According to DFT-PBEsol, Zn$_{6}$CuFe (#123) (remark: not the ground state) has a density of states within about 0.2 eV of the Fermi level of 0.472 states/eV per atom, a spin polarisation near the Fermi level of -41.14 %, a shear modulus (Hill average) of 44.34 GPa, a Young's modulus (Hill average) of 118.7 GPa, an elastic constant C11 of 149.1 GPa and an elastic constant C12 of 103.3 GPa.
According to SevenNet-0 (machine-learned potential), CuPdLa$_{2}$Ge$_{2}$ (#187) (under uniaxial strain of +0.8% in the [1-100] direction) has an energy relative to the unstrained cell of 0.266 meV/atom and a uniaxial stress, positive in tension of 0.470 GPa.
At the DFT-PBEsol level, hexagonal antiperovskite Ba3NSb (P63/mmc) shows a formation energy of -0.94 eV/atom.
At the DFT-r2SCAN level, strontium digallide (#191) shows a phonon-limited resistivity at 300 K of 28.3 μΩ cm.
At the DFT (LDA) level, NiNb$_{2}$Si$_{2}$ (#71) shows a volume of 13.8 Å³/atom.
According to DFT-PBEsol, B2PN (P-4m2) (remark: doubtful: the gap is so narrow that the bands may be inverted) has a mean electron effective mass of 0.23 m_e.
According to TM, MoWNbTa (#216) has a volume of 16.6 Å³/atom.
According to DFT-PBEsol, NiCo (Pm-3m) (remark: without LO-TO splitting) has a highest zone-center phonon frequency of 252 cm-1.
At the MACE-MPA-0 (machine-learned potential) level, Nb$_{2}$Cd$_{3}$O$_{8}$ (#12) shows a shear modulus (Hill average) of 29.68 GPa, a Young's modulus (Hill average) of 79.50 GPa, a Poisson's ratio (Hill average) of 0.340, a longitudinal speed of sound in a polycrystal of 4.722 km/s, a transverse speed of sound in a polycrystal of 2.327 km/s and an elastic Debye temperature of 314.2 K.
According to HISS+SOC, CdCu$_{2}$SiSe$_{2}$Te$_{2}$ (#5) has a volume of 25.1 Å³/atom.
According to PET-MAD-S 1.6 (machine-learned potential), VW$_{2}$HfC$_{4}$ (#123) has a bulk modulus of 293 GPa.
At the DFT-r2SCAN level, ThLi$_{2}$Rb$_{2}$O$_{4}$ (#12) shows a formation energy of -2.48 eV/atom.